Calculated properties

Task: estimate the GAM result for Ru₇Ni₃ in C2/m.
Answer: electronic DOS in a window of about ±0.2 eV centered on the Fermi energy 1.346 states/eV per atom

Task: estimate the DFT (LDA) result for Cu₂Ge in Fm-3m.
Answer: electronic DOS in a window of about ±0.2 eV centered on the Fermi energy 0.362 states/eV per atom, average electron speed at the Fermi level 10.79 10⁵ m/s, Hill-averaged shear modulus GH 21.35 GPa, polycrystalline Young's modulus (Hill) 60.72 GPa, elastic stiffness constant C11 146.1 GPa and elastic stiffness constant C12 122.6 GPa

Task: estimate the DFT (r2SCAN) result for Rb₂TaBr₆ in Fm-3m (on the lattice of K2TaBr6).
Answer: electronic DOS in a window of about ±0.2 eV centered on the Fermi energy 0.983 states/eV per atom

Q: What does AM05 give for NbMo₃CN₃ in P3m1?
A: The electronic DOS in a window of about ±0.2 eV centered on the Fermi energy is 0.342 states/eV per atom.

Q: What does DFT (r2SCAN) give for Ge₆Si₃C in R3m (+1.2% biaxial strain in the (0001) plane)?
A: The electronic DOS in a window of about ±0.2 eV centered on the Fermi energy is 0.056 states/eV per atom, the strain energy Es is 3.473 meV per atom and the direction-averaged in-plane stress σip (positive for tension) is 2.354 GPa.

Task: estimate the LAK result for cobalt phosphorus trisulfide in C2/m.
Answer: electronic DOS in a window of about ±0.2 eV centered on the Fermi energy 0.532 states/eV per atom

Task: estimate the DFT (PBEsol) result for Ti4CN in I-4m2.
Answer: electronic DOS in a window of about ±0.2 eV centered on the Fermi energy 0.531 states/eV per atom

Q: What does r2SCAN+SOC give for Ru₂AgCu₃ in Amm2 (+3% uniaxial strain along [001], other dimensions held)?
A: The electronic DOS in a window of about ±0.2 eV centered on the Fermi energy is 1.063 states/eV per atom, the strain energy Es is 8.012 meV per atom and the tension-positive uniaxial stress is 5.965 GPa.